[PW91] IrCo3 in Pm-3m, lattice fixed to that of TiCo3: magnetic moment per atom = 0.95 μB per atom